Simulation summary

crystal; symmetry; system; theory; result
TaON; C2/m; N 1s core level, reference: TiN, in space group 225; r2SCAN meta-GGA; "core-level binding energy referenced to the VBM 394.57 eV; core-level binding energy shift -2.60 eV; initial-state contribution to the core-level shift -3.27 eV; core-hole screening contribution to the binding energy shift 0.67 eV"
alpha-BeBr2; -; at 300 K; r2SCAN+rVV10; "median speed of heat-carrying phonons along the highest-κ direction 2.7 km s⁻¹; median phonon scattering time for heat-carrying modes in the direction of best heat conduction 4.6 ps"